Formula & Method & Remark & Minimum energy thermochemically required for the reaction at 0 K [eV] \\
\hline
gas-phase dissociative electron attachment e⁻ + InH2(NEt2) → InH2 + NEt2⁻ & r2SCAN-D4//ωB97X-D3(BJ) & not checked against measurements & 1.81 \\
reaction AlHF(g) + e⁻ → AlH⁺(g) + F(g) + 2e⁻ & r2SCAN-D4//ωB97X-D3(BJ) & not checked against measurements & 13.57 \\
the gas-phase ion-pair formation e⁻ + BBr3(OMe2) → BBr3⁻ + Me2O⁺ + e⁻ & r2SCAN-D4//ωB97X-D3(BJ) & not checked against measurements & 8.92 \\
gas-phase dissociative electron attachment e⁻ + MgMe(NH2) → MgMe + NH2⁻ & B2GP-PLYP-D3(BJ)//ωB97X-D3(BJ) & not checked against measurements & 2.92 \\